r²SCAN-D4//ωB97X-D3(BJ) run on gas-phase dissociative ionization e⁻ + NbF5(SMe2) → NbF5⁺ + Me2S + 2 e⁻ (remark: not checked against measurements) finished: thermochemical threshold energy at 0 K = 14.11 eV
HSE run on N vacancy near the interface of Si3N4 on the polar faces of GaN, in the GaN, 1.4 Å away from interface 1 with Si3N4, gallium face (0001) (remark: one site in one model; one charge is only metastable; the defect moves or rebonds away from this site; this method missed its lab check) finished: transition level above valence band of GaN (-1/-3) = 3.93 eV
HSE06 on r²SCAN+rVV10 geometries run on t-Hf0.5Zr0.5O2:Tb (P42/nmc) with 18.8% Tb on the cation sublattice and 4.69% charge-compensating V_O on the O sublattice, relaxed lattice parameters and positions (zero stress), one Hf13Zr13Tb6O61 SQS, no configurational averaging (remark: not checked against measurements; the polar phase is strongly distorted; a more distorted form of the stress-free polar phase is lower; the tetragonal cell is distorted, and is tetragonal only on average; nearer to cubic than to tetragonal; 4f levels left out) finished: highest filled level relative to the polar Pca21 phase's (aligned at the anions) = -0.02 eV, lowest empty level relative to the polar Pca21 phase's (aligned at the anions) = 0.24 eV
HSE06-D3//r²SCAN+rVV10 run on CF adsorbed on Si(100)-(2×1), with one OH and one H on each dimer, and every OH on the same side of the row, coverage 0.85 per nm², reacted: its C on 2 Si, inserted into a surface bond, and in the surface 1 Si-Si bond opened (remark: not checked against measurements; the surface is metastable, as it has a lower form; other products may be lower) finished: reactive adsorption energy from the gas (negative if exothermic) = -3.51 eV
DD-PBE0 on HSE06 geometries run on HfZrO4 (space group Pc), La on Hf's site next to Y on Hf's site, polar orthorhombic phase, Hf and Zr in alternate (001) planes, charge -1, spin 1/2, about C1 symmetry, nucleus: O with 1 O at 2.13 Å, 1 Hf at 2.19 Å, 2 Zr at 2.19 to 2.28 Å and 1 Y at 2.38 Å, 2.13 Å from the atom with the most spin (remark: this charge is never the stable one) finished: isotropic ¹⁷O hyperfine coupling a = -64.8 MHz, axial ¹⁷O hyperfine coupling b (A∥ = a + 2b) = -61.8 MHz, quadrupole coupling eQVzz/h of ¹⁷O = -6.16 MHz, net spin on the atom (in its Voronoi cell) = 0.379 electrons
G0W0@ωB97X-D3(BJ)//ωB97X-D3(BJ) run on gaseous HfFCl3, name: trichlorofluorohafnium (remark: not checked against measurements) finished: binding energy of occupied level 1 (counted from the highest, with levels of like energy grouped) = 12.2 eV, binding energy of occupied level 2 (counted from the highest, with levels of like energy grouped) = 12.5 eV, binding energy of occupied level 3 (counted from the highest, with levels of like energy grouped) = 13.1 eV, binding energy of occupied level 4 (counted from the highest, with levels of like energy grouped) = 13.6 eV, binding energy of occupied level 5 (counted from the highest, with levels of like energy grouped) = 14.2 eV, binding energy of occupied level 6 (counted from the highest, with levels of like energy grouped) = 15.8 eV
HSE run on 4H-SiC, H-Ti pair (H_i–Ti_Si), 4H polytype, charge 0, spin 1/2, on the quasi-cubic site of Si, about Cs symmetry, nucleus: Si with 4 C at 1.84 to 1.93 Å, 2.83 Å from the atom with the most spin (remark: this charge is never the stable one; the isotropic part lacks core polarization) finished: principal ²⁹Si hyperfine value (smallest in size) = -43.1 MHz, principal ²⁹Si hyperfine value (middle in size) = -43.5 MHz, principal ²⁹Si hyperfine value (largest in size) = -46.9 MHz
G0W0@ωB97X-D3(BJ)//ωB97X-D3(BJ) run on gaseous Ir(EtCp)(CO), name: carbonyl(ethylcyclopentadienyl)iridium (remark: not checked against measurements; a ground state's spin is unsure) finished: binding energy of occupied level 7 (counted from the highest, with levels of like energy grouped) = 9.4 eV, binding energy of occupied level 8 (counted from the highest, with levels of like energy grouped) = 10.0 eV, binding energy of occupied level 9 (counted from the highest, with levels of like energy grouped) = 10.5 eV, binding energy of occupied level 10 (counted from the highest, with levels of like energy grouped) = 10.8 eV, binding energy of occupied level 11 (counted from the highest, with levels of like energy grouped) = 12.6 eV, binding energy of occupied level 12 (counted from the highest, with levels of like energy grouped) = 13.0 eV
PBEsol on rescaled r²SCAN geometries run on TiSi2 (space group Cmcm, no. 63), isolated [001] wire in vacuum, 1.23 nm in diameter,, 30 atoms per unit cell, composition Ti10Si20 (remark: not checked against measurements) finished: excess energy over the bulk crystal (0 K) = 0.602 eV/atom, excess energy per nominal surface area (0 K) = 2.12 J/m²
PBEsol on r²SCAN+rVV10 geometries run on anatase-phase TiO2 with 1 Sc substituted for Ti and 1 Li inserted interstitially in a cell of 16 formula units, stress-free orthorhombic cell (Pmm2), most stable ordering examined, axes of the anatase prototype with a ≤ b (remark: not checked against measurements) finished: mean Born effective charge of O along a = -3.21 e, mean Born effective charge of O along b = -3.18 e, mean Born effective charge of O along c = -2.80 e, mean Born effective charge of Li along a = 0.94 e, mean Born effective charge of Li along b = 0.90 e, mean Born effective charge of Li along c = 0.96 e
transition-state theory on HSE06-D3(BJ) on r²SCAN+rVV10 geometries run on one Br atom on free-standing graphene with a four-atom hole (one C and its three neighbours) whose 6 rim atoms each carry one H (remark: not checked against measurements; the atom probably desorbs more easily than it passes; rough, by a factor of ten or more; no tunnelling) finished: log10 of the rate of crossing the barrier through the sheet in s⁻¹ (from where it lands, 25 °C) = -23.2, log10 of the rate of crossing the barrier through the sheet in s⁻¹ (from where it lands, 400 °C) = -4.1
PBEsol ΔSCF on r²SCAN+rVV10 geometries run on hydroxylated (0001) slab of hexagonal La2O3 (OH coverage: 10.0 nm⁻²), surface O atom (bonded to H and 3 La; donating an H bond to S; 0.7 Å below the adsorbate-free surface's top heavy atom) beside reacted H2S (split into SH (on La) and H (on O)), areal coverage of 0.83 per square nanometer (remark: its lab check passed, but had no case like this; one of several forms of this termination; the surface is metastable, as it has a lower form; the substrate's O line converged slowly; other products may be lower; a little less sure, as it converged slowly) finished: core-level O 1s binding-energy shift (relative to the substrate's own line) = 1.85 eV
r²SCAN+rVV10//rev-vdW-DF2 run on SiHI3 adsorbed on CoSi2(110) exposing both Co and Si atoms (remark: the same calculation in rev-vdW-DF2 missed its lab check on binding energies; some starts fell apart, so it may be short-lived) finished: harmonic free energy of adsorption at 10 Pa (200 °C) = 0.15 eV, harmonic free energy of adsorption at 10 Pa (300 °C) = 0.42 eV, harmonic free energy of adsorption at 10 Pa (400 °C) = 0.69 eV
transition-state theory on PBEsol with r²SCAN+rVV10's prefactor run on isolated Cu adatom at the B-type step (triangular microfacet) on Mg(0001) (remark: the same calculation in r2SCAN+rVV10 missed its lab check on barriers; the adatom is metastable, as it's lower once it enters or rearranges the surface) finished: rate per path of descending the step by a hop (25 °C) = 850000 s⁻¹, rate per path of descending the step by a hop (100 °C) = 1.7e+07 s⁻¹, rate per path of descending the step by a hop (250 °C) = 5.2e+08 s⁻¹, rate per path of descending the step by a hop (400 °C) = 3.4e+09 s⁻¹
GGA-PBEsol run on Al3Sc (space group Pm-3m), randomly placed Ar atoms on Sc sites, 2.9 per 100 lattice sites, or 12% of the Sc sites finished: root-mean-square displacement of the atoms from their lattice sites = 0.04 Å, largest principal strain against the perfect crystal at equal volume (in any cell, uncertain by up to 2 points) = 0.1 %
r²SCAN+rVV10 run on capacitor at V = 0 (film: wurtzite Ga0.67Sc0.33N (0001), both electrodes: RuAl (001) with Al termination), film of 8 cation planes, ordered alloy, rarer cation arranged in zigzag chains, RuAl in the CsCl structure strained in-plane to the film, abrupt interfaces and a single domain, plane 1 at the interface P points away from (remark: not checked against measurements) finished: mean cation Bader charge in cation plane 7 = 1.68 e, mean cation Bader charge in cation plane 8 = 1.14 e